Within r2SCAN on r2SCAN+rVV10 geometries, an N atom (bonded to H and 2 C, and to Zn of the surface; donating an H bond to O) of intact adsorbed HNMe2 on hydroxylated w-ZnO(0001) with a bridging OH coverage of 5.6 nm⁻² (at a coverage of 0.92/nm²) (remark: the slab has an unscreened polarization field; a bond of the surface opens) is found to have a ground-state QTAIM charge of N of -1.24 e, a N Bader charge (core-hole state, incl. hole charge) of -1.23 e and a ΔN_Bader of the adsorbate (core-hole state minus ground state, overestimates charge transfer) of 0.23.
An N atom (bonded to 2 C and Si, and to Si of the surface; one of 2 alike) of intact adsorbed SiH(NMe2)3 on clean β-Si₃N₄(0001) slab (at a coverage of 0.67/nm²) was studied in r2SCAN on r2SCAN+rVV10 geometries (remark: the surface is metastable, as it has a lower form; at best metastable, as a reacted form is lower), where its ground-state QTAIM charge of N equals -1.61 e, its N Bader charge (core-hole state, incl. hole charge) equals -1.39 e, its ΔN_Bader of the adsorbate (core-hole state minus ground state, overestimates charge transfer) equals 0.19 and its initial-state N 1s CLS range over like atoms (max − min) equals 0.09 eV.
Within DFT (r2SCAN), Ca on Al's site next to Zr on Al's site in wurtzite AlN (space group P63mc) (charge 0, atom: N with 2 Al at 1.85 Å, 1 Zr at 2.00 Å and 1 Ca at 2.23 Å, 2.0 Å from the defect) is found to have a N Bader charge q (ground state) of -2.06 e and a change in N Bader charge relative to the perfect crystal of 0.34 e.